AgCuZn2 (I-4m2) by HSE -> computed band gap 0.00 eV
Y2Ge3N4O3 (1 0 0) surface (P-421m), 3.9 Å film by GW (G₀W₀@r2SCAN) -> computed band gap 4.12 eV
Sr5Mg (P-62m) by HSE -> computed band gap 0.00 eV
CeHg3 (P63/mmc) by HSE -> computed band gap 0.00 eV
HfMoSi (10-10) surface (P-62m), 18.2 Å film by HSEsol -> computed band gap 0.00 eV
Ta2CN (11-20) surface (P-6m2), 5.9 Å film by HSE -> computed band gap 0.00 eV
Zr2Nb2Fe4As3P (Pm) by r²SCAN -> computed band gap 0.00 eV
VOCl (Pmmn), nanosheet, 2 layers by rev-vdW-DF2 -> computed band gap 0.00 eV [observed: bulk VOCl (Pmmn): band gap = 2.1 eV]
PtTeSe4 (P-1) by r2SCAN+D3(BJ) (remark: doubtful: the gap is so narrow that the bands may be crossed or inverted) -> computed band gap 0.11 eV
ZrCl2Br2 (P2/c) by DFT-LDA -> computed band gap 2.86 eV
CaLaCuGa (F-43m), (110) surface, 7.7 Å film by HSE -> computed band gap 0.00 eV
Cs2MoOCl5 (I4mm), (100) surface, 10.7 Å film by HSE -> computed band gap 2.54 eV